Simulation summary

- TiGdO2S (P4/mmm): PBE formation enthalpy -2.44 eV per atom
- Fe3MoLi2O8 (Cmc2_1): PBE+U formation enthalpy -1.93 eV per atom
- ordered WS1.5Te0.5 (P3m1): vdW-DF-cx (remark: doubtful: it includes the strain energy of another functional's geometry) formation enthalpy -0.73 eV per atom
- eta2-AlCu (C2/m): PBEsol formation enthalpy -0.23 eV per atom [lab value: formation enthalpy -9.8 kcal/mol, or -0.212 eV/atom (298 K)]
- ordered InP0.5As0.5 (R3m): PBEsol formation enthalpy -0.21 eV per atom
- TlSbS3 (Pnma): LAK (remark: doubtful: it includes the strain energy of another functional's geometry) formation enthalpy -0.27 eV per atom
- Cd5MgS3Se3 (P3m1): PET-MAD-S 1.6 (machine-learned potential) formation enthalpy -0.92 eV per atom
- GaScYN3 (Imm2): r2SCAN (remark: doubtful: it includes the strain energy of another functional's geometry) formation enthalpy -1.35 eV per atom
- GeTiO4 (Cmmm): r2SCAN formation enthalpy -2.59 eV per atom
- ordered Ge0.1Si0.9 (R3m): PET-OMAD-S (machine-learned potential) formation enthalpy 0.00 eV per atom
- ordered ScAl0.5Ga0.5O3 (R3): MACE-MPA-0 (machine-learned potential) formation enthalpy -3.09 eV per atom
- ordered Zn0.5Hg0.5Se0.5Te0.5 (P3m1): PBE formation enthalpy -0.31 eV per atom
- Pd2CoPtGe4 (Pm): PBEsol formation enthalpy -0.46 eV per atom
- HfSnS2Se2, atomically thin sheet: PBEsol formation enthalpy -0.86 eV per atom
- Cd3SSeTe (Imm2): PBE (remark: doubtful: it includes the strain energy of another functional's geometry) formation enthalpy -0.55 eV per atom
- SrAl2ZrO6 (R32): LDA (remark: doubtful: it includes the strain energy of another functional's geometry) formation enthalpy -3.47 eV per atom
- NbTi2HfN4 (P2/m): rev-vdW-DF2 formation enthalpy -1.81 eV per atom
- FeMnW2 (P4/mmm): LDA (remark: doubtful: it includes the strain energy of another functional's geometry) formation enthalpy 0.18 eV per atom
- ordered CdS0.5Se0.5 (P3m1): TPSS formation enthalpy -0.60 eV per atom
- Al2LuScO6 (P2_1/c): rVV10 (remark: doubtful: it includes the strain energy of another functional's geometry) formation enthalpy -3.30 eV per atom
- Ti5Hf2N7 (C2/m), C2/m order with 48% unlike pairs: PBE formation enthalpy -1.80 eV per atom
- TiAl2SrO6 (P4/mmm): PBE formation enthalpy -2.58 eV per atom
- V3N5 (Cmcm): SevenNet-l3i5 (machine-learned potential) formation enthalpy -0.59 eV per atom
- TaLaBa2O6 (P4/mmm): SevenNet-0 (machine-learned potential) formation enthalpy -2.94 eV per atom